Calculated properties

a Ge dangling bond back-bonded to three Ge atoms near the GeO2/Ge(001) interface (model 2) (2.3 Å into the Ge from interface 1, total charge 0, reaction: Ge• + H2 → Ge-H + H) was studied in HISS + transition-state theory with a kT/h prefactor (remark: one path at one site in one model; the released atom ends up bonded, not free; not checked against measurements), where its log₁₀ of the forward reaction rate (s⁻¹) including zero-point energy at 125 °C equals -1.1 and its log₁₀ of the forward reaction rate (s⁻¹) including zero-point energy at 400 °C equals 4.8.
an ordinary Si-Si bond close to the interface of SiO2 with Si0.5Ge0.5(001) coherently strained to Si (1.6 Å into the Si0.5Ge0.5 from interface 1, total charge +1, reaction: Si-H-Si → Si-Si + H on a nearby anion) was studied in r2SCAN + transition-state theory with a kT/h prefactor (remark: one path at one site in one model; not checked against measurements), where its log₁₀ of the forward reaction rate (s⁻¹) including zero-point energy at 125 °C equals -4.2 and its log₁₀ of the forward reaction rate (s⁻¹) including zero-point energy at 400 °C equals 3.0.
an O vacancy near the interface of amorphous Al2O3 on amorphous InGa3Zn2O8 (1.1 Å into the amorphous InGa3Zn2O8 from interface 1, total charge 0, reaction: the O vacancy + H2 → 2 H on its cations) was studied in HSE06 + transition-state theory with a kT/h prefactor (remark: one path at one site in one model; not checked against measurements), where its log₁₀ of the forward reaction rate (s⁻¹) including zero-point energy at 125 °C equals 5.7, its log₁₀ of the forward reaction rate (s⁻¹) including zero-point energy at 400 °C equals 8.9, its log10 of the ZPE-corrected reverse rate constant in s⁻¹ at 125 °C equals -6.5 and its log10 of the ZPE-corrected reverse rate constant in s⁻¹ at 400 °C equals 1.7.
Within r2SCAN + transition-state theory with a kT/h prefactor, oxygen atom at a regular site near the amorphous Al2O3/amorphous In3GaZn2O8 interface (1.4 Å into the amorphous In3GaZn2O8 from interface 2, total charge +1, reaction: O-H → H on another O, sought towards the channel's middle) (remark: one path at one site in one model; not checked against measurements) is found to have a log₁₀ of the forward reaction rate (s⁻¹) including zero-point energy at 125 °C of 10.9, a log₁₀ of the forward reaction rate (s⁻¹) including zero-point energy at 400 °C of 12.0, a log10 of the ZPE-corrected reverse rate constant in s⁻¹ at 125 °C of 3.9 and a log10 of the ZPE-corrected reverse rate constant in s⁻¹ at 400 °C of 7.8.
Within HSE06 + transition-state theory with a kT/h prefactor, a Si dangling bond (backed by three Si) near the interface of HfSiO4 on Si(001) (0.6 Å into the Si from interface 1, the upper (001) face of Si against HfSiO4, total charge 0, reaction: Si-H → bare Si + H in a nearby bond) (remark: one path at one site in one model; this method missed its lab check) is found to have a log₁₀ of the forward reaction rate (s⁻¹) including zero-point energy at 125 °C of -18.3, a log₁₀ of the forward reaction rate (s⁻¹) including zero-point energy at 400 °C of -5.3, a log10 of the ZPE-corrected reverse rate constant in s⁻¹ at 125 °C of 1.2 and a log10 of the ZPE-corrected reverse rate constant in s⁻¹ at 400 °C of 6.2.
an unsaturated bond on a Si atom bonded to three other Si atoms, close to the interface of Si2N2O on Si(001) (1.0 Å into the Si from interface 2, total charge +1, reaction: Si-H + H on an anion → bare Si + H2) was studied in HSE06 + transition-state theory with a kT/h prefactor (remark: one path at one site in one model; the H2 is bound to the site; this method missed its lab check), where its log₁₀ of the forward reaction rate (s⁻¹) including zero-point energy at 125 °C equals 4.5 and its log₁₀ of the forward reaction rate (s⁻¹) including zero-point energy at 400 °C equals 8.2.
Within HISS + transition-state theory with a kT/h prefactor, a Si dangling bond (backed by three Si, a centre of the Pb family) near the interface of SiO2/Si(001) interface (0.9 Å into the Si from interface 1, total charge +1, reaction: Si-H + H in a bond of the channel → bare Si + H2) (remark: one path at one site in one model; the H2 is bound to the site; may include a change elsewhere in the stack; the same calculation in HSE06 missed its lab check) is found to have a log₁₀ of the forward reaction rate (s⁻¹) including zero-point energy at 125 °C of -5.1, a log₁₀ of the forward reaction rate (s⁻¹) including zero-point energy at 400 °C of 2.5, a log10 of the ZPE-corrected reverse rate constant in s⁻¹ at 125 °C of 6.8 and a log10 of the ZPE-corrected reverse rate constant in s⁻¹ at 400 °C of 9.5.
Within r2SCAN + transition-state theory with a kT/h prefactor, an O vacancy near the interface of Al2O3 on Ge(001) (0.4 Å into the amorphous Al2O3 from interface 1, the upper (001) face of Ge against Al2O3, total charge 0, reaction: among the atoms of the O vacancy + H2, a step that breaks Ge-H, Ge-H and Al-O and forms Ge-H, Ge-H, Ge-O, O-Al, Al-O and Al-H) (remark: one path at one site in one model; a more direct path may be much lower; not checked against measurements) is found to have a log₁₀ of the forward reaction rate (s⁻¹) including zero-point energy at 125 °C of -1.1, a log₁₀ of the forward reaction rate (s⁻¹) including zero-point energy at 400 °C of 4.9, a log10 of the ZPE-corrected reverse rate constant in s⁻¹ at 125 °C of 4.3 and a log10 of the ZPE-corrected reverse rate constant in s⁻¹ at 400 °C of 8.1.